Computed values

Crystal	Symmetry	Case	Method	Remark	Density of states within about 0.4 eV of the Fermi level [states/eV per atom]
Al1 Mo6 Pt1	Pm-3, #200	neutral interstitial C (C_i), 32-atom host supercell	PBE	-	0.651
As1 Ga3 P1 Sb1	P3m1, #156	neutral vacancy on the As sublattice (VAs), 24-atom host supercell	PBEsol	-	0.220
Nb1 S8 Sn1 Ti2	P-1, #2	-	rev-vdW-DF2	doubtful	0.326
tetragonal ZrAl3	-	Al-site Hg (HgAl) (site 3 of 3), 8.33% Hg substitution	LAK	-	0.270